Simulation summary

[PET-OMat-S (machine-learned potential)] ScBN2 in R3m: min. optical phonon freq. at Γ (imag. as negative) = -109.0 cm^-1
[GFN1-xTB (tight binding)] InGa4AlP6 in R3: min. optical phonon freq. at Γ (imag. as negative) = 66.18 cm^-1
[PBEsol+D3] CdI2, nanosheet, +3% biaxial strain in its plane: min. optical phonon freq. at Γ (imag. as negative) = 56.77 cm^-1
[PET-OMAD-S (machine-learned potential)] SnSi3 in P-4m2: min. optical phonon freq. at Γ (imag. as negative) = 84.48 cm^-1
[GFN1-xTB (tight binding)] Sn2Si6CGe7 in P3m1: min. optical phonon freq. at Γ (imag. as negative) = -176.3 cm^-1
[DFT (PBEsol)] Cu3Se2 in P4mm: min. optical phonon freq. at Γ (imag. as negative) = 70.84 cm^-1
[PET-MAD-S 1.6 (machine-learned potential)] NaY2Zn8In in Pmm2: min. optical phonon freq. at Γ (imag. as negative) = 38.07 cm^-1
[DFT (PBEsol)] AuLiGa in F-43m: min. optical phonon freq. at Γ (imag. as negative) = 144.2 cm^-1
[DFT (PBEsol)] CdZnS2 in P-4m2, +1.5% biaxial strain in the (001) plane: min. optical phonon freq. at Γ (imag. as negative) = 71.08 cm^-1, mean electronic dielectric constant ε_∞ = 6.275, orientationally averaged refractive index in the long-wavelength limit = 2.505
[PET-OMat-S+D3(BJ) (machine-learned potential)] Mg5S2Se2Te in R3m: min. optical phonon freq. at Γ (imag. as negative) = 30.80 cm^-1
[DFT (PBEsol)] SnSi7C8 in Pm: min. optical phonon freq. at Γ (imag. as negative) = 119.6 cm^-1, mean electronic dielectric constant ε_∞ = 7.566, orientationally averaged refractive index in the long-wavelength limit = 2.751
[DFT (PBE)] IrCoAl2 in P4/mmm: min. optical phonon freq. at Γ (imag. as negative) = 153.1 cm^-1